Simulation summary

brownmillerite Ba₂In₂O₅ by r2SCAN (remark: signs depend on the cell's orientation) → NLO coefficient d31 -2.12 pm/V, NLO coefficient d33 -0.75 pm/V, NLO coefficient d32 -0.47 pm/V
BiMgO₃ in R3, #146, T = 600 K by r2SCAN → 3rd-order/2nd-order force ratio in percent for thermal displacements with classical statistics 22, 4ph percentage of the scattering rate of heat-carrying modes 11, coherence contribution to lattice thermal conductivity in percent 32
AlPSe4 in P-42c by r2SCAN and r2SCAN+rVV10 → optical dielectric constant 5.41, ε0 − ε∞ 1.48, RI 2.33, optical birefringence 0.025, sub-gap reflectivity R 0.159, electronic polarizability 23.5 Å³ per formula unit
ordered ZnTe₀.₇₅Se₀.₂₅ in P4̄3m, #215 by r2SCAN+rVV10 → one-dimensional r.m.s. amplitude of vibration of zinc atoms at 298 K 0.121 angstrom, one-dimensional r.m.s. amplitude of vibration of tellurium atoms at 298 K 0.104 angstrom, one-dimensional r.m.s. amplitude of vibration of selenium atoms at 298 K 0.103 angstrom
NiTi₃Sn₂(PO₄)₆ in R3, #146 by r2SCAN+U and HSE06 → optical dielectric constant 3.46, ε0 − ε∞ 8.98, RI 1.86, optical birefringence 0.033, sub-gap reflectivity R 0.090, electronic polarizability 50.2 Å³ per formula unit
KSb₂ in C2/m, #12, n-type conduction by HSE06 + spin-orbit coupling → S (300 K, doping 1e+18 cm⁻³) -335 μV K⁻¹, S (300 K, doping 1e+19 cm⁻³) -155 μV K⁻¹, S (300 K, doping 1e+20 cm⁻³) -69 μV K⁻¹, S (300 K, doping 1e+21 cm⁻³) -27 μV K⁻¹
ScGeSbO₆ in P4₂nm, #102, T = 600 K by r2SCAN → phononic part of the thermal conductivity 9.2 W/m·K, lattice thermal conductivity without isotope scattering 9.3 W/m·K, lattice thermal conductivity including grain-boundary scattering (100 nm grains) 6.6 W/m·K, lattice thermal diffusivity αL 2.7 mm²/s, isochoric heat capacity Cv 3.46 MJ/(m³ K), heat-capacity-weighted mean anharmonic linewidth relative to frequency (%) 2.5
La3BiS6 in R-3 by r2SCAN+rVV10 and r2SCAN → conduction-band Fröhlich electron–phonon coupling constant 2.25, stabilisation energy of the electron polaron 82 meV, electron-polaron mass m_pol 1.9 m₀, hole Fröhlich coupling constant 2.18, polaronic binding energy of a hole 79 meV, polaron mass for holes 1.7 m₀